{"compound": "CdO3Zn2", "space_group": "P3m1", "method": "PBE+rVV10L", "theoretical occupied-unoccupied gap [eV]": 0.000}
{"compound": "hexagonal Si2Ta(0001)", "system": "8.8 Å film", "method": "DFT (PBE)", "density of electronic states g(E) within roughly 0.2 eV on either side of the Fermi level [states/eV per atom]": 0.801}
{"compound": "rock-salt NiO(001)", "system": "6.3 Å film", "method": "DFT (PBE)", "remark": "not the ground state", "total magnetic moment per atom [μ_B/atom]": 0.78}
{"compound": "Mg2N4SiSn", "space_group": "I-4", "system": "O on the N site (O_N), 1 in 16", "method": "DFT (PBE)", "substitutional energy [eV]": -1.74}
{"compound": "CoGePtSi(100)", "space_group": "P2_1", "system": "9.6 Å film", "method": "MS2", "work function Φ [eV]": 4.71}
{"compound": "AlGa2Sb3", "space_group": "P3m1", "system": "neutral Sb-site vacancy (V_Sb) (next to 3 Al and 1 Ga), 24-atom cell, from the pure elements", "method": "PET-MAD-S 1.6 (machine-learned potential)", "ΔEf [eV]": 3.61}
{"compound": "CGe3", "space_group": "P6_3mc", "system": "neutral C self-interstitial (C_i), 32-atom cell", "method": "PBE+D3", "density of electronic states g(E) within roughly 0.4 eV on either side of the Fermi level [states/eV per atom]": 0.233}
{"compound": "alpha-OSn", "system": "2D sheet, 1 layer", "method": "DFT-LDA", "ionisation energy [eV]": 5.45, "experimental value": "OSn (P4/nmm): ionisation energy = 4.65 eV (film, p-type, measured in air, photoelectron spectroscopy in air)"}